amorphous InGaZnO4 (cooled at 270 K/ps), O vacancy (charge +1; the missing O was bonded to 1 In and 3 Zn; nearest metals In at 1.6 Å, Zn at 1.9 Å, Zn at 2.3 Å, Zn at 2.4 Å and Ga at 3.6 Å) by LAK on r2SCAN geometries (remark: not checked against measurements; a learned potential made the glass; this form is never the stable one in HSE06) → square root of the second central moment of the full EPR spectrum due to In, Ga and H hyperfine interactions 216.3 mT, standard deviation of the complete electron paramagnetic resonance line shape from hyperfine coupling to all indium, gallium and hydrogen nuclei but the single largest contributor 3.2 mT, fractional spin participation ratio in a supercell of approximately 170 atoms 0.056